DFT results

compound & space group & case & functional & remark & result \\
\hline
hexagonal La$_{2}$O$_{3}$ & P$\bar{3}$m1, #164 & -1% uniaxial strain along [11-20] & BLYP & doubtful & directionally averaged hole effective mass (harmonic mean) 1.502 m0 \\
Li$_{2}$CrBr$_{4}$ & C2/m, #12 & -0.8% biaxial strain in the (010) plane & r²SCAN & - & directionally averaged hole effective mass (harmonic mean) 3.037 m0; largest atomic spin magnetic moment 3.782 μB; energy relative to the unstrained structure 0.413 meV/atom; average in-plane stress (tensile positive) -0.333 GPa \\
C$_{10}$H$_{14}$O$_{4}$Pt & P$\bar{1}$, #2 & -1% biaxial strain in the (001) plane & r²SCAN+rVV10 & doubtful & directionally averaged hole effective mass (harmonic mean) 2.004 m0 \\
C$_{4}$H$_{10}$ & P2$_{1}$/c, #14 & at 2 GPa & rVV10 & doubtful & directionally averaged hole effective mass (harmonic mean) 4.734 m0 \\
Sn$_{3}$Pb$_{3}$Se$_{5}$Te & P4mm, #99 & - & r²SCAN & - & directionally averaged hole effective mass (harmonic mean) 0.210 m0 \\
Sc$_{2}$Al$_{3}$BN$_{6}$ & R3, #146 & +3% biaxial strain in the (0001) plane & GGA-PBEsol & - & directionally averaged hole effective mass (harmonic mean) 0.772 m0; energy relative to the unstrained structure 15.57 meV/atom; average in-plane stress (tensile positive) 7.490 GPa \\
SnSi$_{2}$O$_{6}$ & C222, #21 & +2.4% biaxial strain in the (001) plane & GGA-PBEsol & doubtful & directionally averaged hole effective mass (harmonic mean) 2.895 m0 \\
CO$_{2}$-I & - & at 1 GPa & rVV10 & doubtful & directionally averaged hole effective mass (harmonic mean) 3.900 m0 \\